First-principles data

We ran r2SCAN+rVV10 on Fm-3m Al(111) on P63mc CdSe(11-20) (remark: this method failed a lab check: work of separation) and found that its work of separation (WoS) is 0.552 J m⁻².
We ran r2SCAN+rVV10 with HSE06 band edges on a tetragonal ZrO2 (001)/HfGeO4 (001) junction and found that its Ev(ZrO2) - Ev(HfGeO4) is 0.222 eV and its Ec(ZrO2) - Ec(HfGeO4) is -0.329 eV.
We ran r2SCAN+rVV10 with HSE06 band edges on Mo2GaC (0001) on a SiGe (110) substrate (remark: this method failed a lab check: a barrier's change between two metals on one substrate) and found that its barrier height ΦBn is 0.580 eV and its barrier height ΦBp is 0.428 eV.
We ran r2SCAN+rVV10 with HSE06 band edges on a monoclinic Al2O3 (100)/monoclinic Ga2O3 (100) junction and found that its Ev(Al2O3) - Ev(Ga2O3) is 0.484 eV and its Ec(Al2O3) - Ec(Ga2O3) is 2.95 eV. Measurements on the interface of Al2O3 with Ga2O3 find a valence band offset of 0.86 eV (Al2O3's edge is the higher, single crystal, Al2O3 by PVD, XPS Kraut method). Measurements on the interface of Ga2O3 with Al2O3 find a conduction band offset of 2.23 eV (Al2O3's edge is the higher, film, ALD Al2O3, type I, error 0.6 eV, XPS and REELS gaps).
When the ScSe (100)/ZnGa2O4 (100) interface is calculated with r2SCAN+rVV10 (remark: this method failed a lab check: work of separation), the work of separation (WoS) is 2.10 J m⁻².
We ran r2SCAN+rVV10 on the Cu (111)/AgAlS2 (101) interface and found that its shortest interatomic distance across the interface is 2.29 Å and its interfacial dipole is 0.150 eV.
When a bilayer with WS2 on top of PdS2 is calculated with r2SCAN+rVV10, the interfacial binding energy (Eb) is 16.6 meV Å⁻², the interlayer spacing is 3.24 Å and the interfacial dipole is 0.0383 eV.
We ran r2SCAN+rVV10 on the ThIr5 (10-10)/triclinic HfZrO4 (101) [baddeleyite (-101)] interface and found that its shortest interatomic distance across the interface is 2.17 Å and its interfacial dipole is -0.159 eV.
When the cubic C (110)/RbIO3 (11-20) interface is calculated with r2SCAN+rVV10, the shortest interatomic distance across the interface is 1.41 Å.
When a bilayer with CdBr2 on top of arsenene is calculated with HSE06 with r2SCAN's spin-orbit shift, the calculated energy gap of arsenene is 2.12 eV and the calculated energy gap of CdBr2 is 4.38 eV.
When a BaCu4S3 (011)/AlGaAs2 (100) [zincblende (110)] junction is calculated with r2SCAN+rVV10 with HSE06 band edges, the Ev(BaCu4S3) - Ev(AlGaAs2) is 0.210 eV and the Ec(BaCu4S3) - Ec(AlGaAs2) is -0.674 eV.
We ran r2SCAN+rVV10 on the VB (010)/bcc W (110) interface and found that its work of separation (WoS) is 6.47 J m⁻², its shortest interatomic distance across the interface is 2.08 Å and its Φ(VB) − Φ(W) is 0.409 eV.
We ran r2SCAN+rVV10 on the Re (0001)–Nb2O5 (110) interface and found that its interfacial separation is 1.25 Å.
We ran r2SCAN+rVV10 with HSE06 band edges on a Cu2CdSnS4 (001)/Bi2OS2 (001) junction and found that its Ev(Cu2CdSnS4) - Ev(Bi2OS2) is 0.490 eV and its Ec(Cu2CdSnS4) - Ec(Bi2OS2) is 0.621 eV.
We ran r2SCAN+rVV10 with HSE06 band edges on a bilayer with GeBi2Te4 on top of CdI2 (remark: this method failed a lab check: barrier for holes) and found that its Ev(CdI2) - Ev(GeBi2Te4) is -1.33 eV.
We ran r2SCAN+rVV10 on the Au (110)/CaMnO3 (100) interface (remark: this method failed a lab check: work of separation) and found that its work of separation (WoS) is 1.27 J m⁻².
When Si0.6875Ge0.3125/Si0.71875Ge0.28125 on Si(110) is calculated with HSE06 with spin–orbit coupling, the Ec(Si0.71875Ge0.28125) - Ec(Si0.6875Ge0.3125) is -0.00534 eV, the Ev(Si0.6875Ge0.3125) - Ev(Si0.71875Ge0.28125) is 0.0336 eV, the calculated energy gap of Si0.6875Ge0.3125 is 0.848 eV and the calculated energy gap of Si0.71875Ge0.28125 is 0.876 eV.
We ran r2SCAN+rVV10 with HSE06 band edges on a CsF (110)/CuInS2 (101) junction and found that its Ev(CsF) - Ev(CuInS2) is -3.09 eV and its Ec(CsF) - Ec(CuInS2) is 3.07 eV.
When the interface of GaP0.3125As0.6875 with Hg0.1875Zn0.375Cd0.125Mg0.3125S, strained to GaAs (110) is calculated with HSE06 with spin–orbit coupling, the Ev(GaAs0.6875P0.3125) - Ev(Hg0.1875Zn0.375Cd0.125Mg0.3125S) is 1.37 eV, the calculated energy gap of GaP0.3125As0.6875 is 1.50 eV and the calculated energy gap of Hg0.1875Zn0.375Cd0.125Mg0.3125S is 2.59 eV.
When a ZnTe (110)/KNdTe2 (10-11) junction is calculated with r2SCAN+rVV10 with HSE06 band edges (remark: 4f levels left out), the Ev(ZnTe) - Ev(KNdTe2) is -0.0412 eV and the Ec(ZnTe) - Ec(KNdTe2) is 0.404 eV.
We ran r2SCAN+rVV10 on the CuTe (001)/NiSi (111) interface and found that its work of separation (WoS) is 1.20 J m⁻², its shortest interatomic distance across the interface is 2.47 Å and its Φ(CuTe) − Φ(NiSi) is 0.171 eV.
We ran r2SCAN+rVV10 on P6/mmm NbAu2(10-10) on Fm-3m CaO(100), fit 2 (remark: this method failed a lab check: work of separation) and found that its work of separation (WoS) is 1.31 J m⁻².
We ran r2SCAN+rVV10 on the Ti5Al2C3 (0001)/ZrSi (111) interface and found that its work of separation (WoS) is 3.69 J m⁻², its shortest interatomic distance across the interface is 2.52 Å and its Φ(Ti5Al2C3) − Φ(ZrSi) is 0.670 eV.
When the HoAs (100)/InGaP2 (001) [zincblende (100)] interface is calculated with r2SCAN+rVV10 (remark: this method failed a lab check: work of separation), the work of separation (WoS) is 1.26 J m⁻².
We ran r2SCAN+rVV10 with HSE06 band edges on a ZnGa2Se4 (100)/Ga2AsP (001) [zincblende (100)] junction and found that its Ev(ZnGa2Se4) - Ev(Ga2AsP) is -1.34 eV and its Ec(ZnGa2Se4) - Ec(Ga2AsP) is -0.668 eV.
When a bilayer with SbI3 on top of BiTeBr is calculated with r2SCAN+rVV10, the interfacial binding energy (Eb) is 9.00 meV Å⁻², the interlayer spacing is 3.57 Å and the interfacial dipole is -0.0273 eV.
We ran r2SCAN+rVV10 on the Zr2Ni (110)/Sr2ZnN2 (001) interface, lattice match 3 (remark: this method failed a lab check: work of separation) and found that its work of separation (WoS) is 2.11 J m⁻².
We ran r2SCAN+rVV10 on the Li (110)/Ta6S (100) interface and found that its work of separation (WoS) is 1.91 J m⁻², its shortest interatomic distance across the interface is 2.30 Å and its Φ(Li) − Φ(Ta6S) is -0.665 eV.
We ran a dielectric-dependent hybrid with spin–orbit coupling on the interface of Ca0.5Ba0.5ZrO3 with La0.5Bi0.5In0.5Y0.5O3, strained to Ca0.5Ba0.5ZrO3 (001) and found that its Ev(Ba0.5Ca0.5ZrO3) - Ev(La0.5Bi0.5In0.5Y0.5O3) is -1.17 eV, its calculated energy gap of Ca0.5Ba0.5ZrO3 is 5.56 eV and its calculated energy gap of La0.5Bi0.5In0.5Y0.5O3 is 4.20 eV.
When the K (110)–La2O3 (0001) interface is calculated with r2SCAN+rVV10 (remark: this method failed a lab check: a work of adhesion's change between two substrates), the interfacial cleavage energy is 0.230 J m⁻², the work of adhesion (capped at twice the metal surface energy) is 0.233 J m⁻² and the θc is 40.5 deg.
When the Ti3Al (0001)/BaMg2P2 (0001) interface is calculated with r2SCAN+rVV10, the shortest interatomic distance across the interface is 2.53 Å and the interfacial dipole is 1.62 eV.
When the CuGaS2 (101)/Ca2SiO4 (010) interface is calculated with r2SCAN+rVV10, the work of separation (WoS) is 1.40 J m⁻², the shortest interatomic distance across the interface is 1.87 Å and the interfacial dipole is 2.64 eV.